crystal & symmetry & system & method & remark & result \\
\hline
single Ca atom on freestanding pristine monolayer InSe & - & - & r2SCAN+rVV10 & not checked against measurements; may not be converged; a trap on the path costs more to leave & trans-sheet penetration energy barrier measured from the as-landed position 0.65 eV \\
carbon (C) & Fd-3m, #227 & substitutional titanium (Ti_C), zero net charge & DFT-r2SCAN & - & Ti displacement from the ideal lattice site 0.48 angstrom \\
molybdenum monophosphide (MoP) & P-6m2, #187 & freestanding 0.8-nm-thick (0001)-oriented thin film, conduction along [11-20] at 300 K, ordered array of 5.5 nitrogen adatoms per nm² on the upper face of 5 atomic layers ending in molybdenum on both sides & DFT-r2SCAN & not checked against measurements & ballistic Landauer conductance per width 3.54 G₀/nm; ballistic electrical conductance divided by cross-section area 0.345 ×10¹⁵ S/m²; area-normalized ballistic conductance relative to bulk 0.575; σ/σ_bulk (same constant τ) 0.197 \\
β-carborundum & - & strontium incorporated on the silicon sublattice (Sr_Si) & DD-RSH-CAM & a charge may not be stable & E(−/2−) - E_VBM 2.25 eV; E_CBM - E(−/2−) 0.20 eV \\
the gas-phase dissociative electron attachment e⁻ + SnEtCl → SnCl + C2H5⁻ & - & - & ωB97M-V//ωB97X-D3(BJ) & not checked against measurements & minimum energy thermochemically required for the reaction at 0 K 2.39 eV \\
zinc-blende BP & F-43m & interstitial Fe & DD-RSH-CAM & a lower state may be missing; a charge may not be stable; this method missed its lab check & highest stable defect charge state 2 e \\
an O vacancy near the interface of amorphous HfO2 on amorphous SiO2 & - & 0.3 Å into the amorphous HfO2 from interface 1, at a site bonded to 1 Hf + 1 Si & DFT-HSE06 & one site in one model & total spin magnetisation in charge state +2 0.00 μ_B; shortest Si-Hf distance across the vacancy in charge state +2 3.55 angstrom \\
CH2CH2CHC(ads) on Ir(211) & - & - & r2SCAN+rVV10//rev-vdW-DF2 & the same calculation in rev-vdW-DF2 missed its lab check & energy of formation from CH4(g) and H2(g) 2.82 eV \\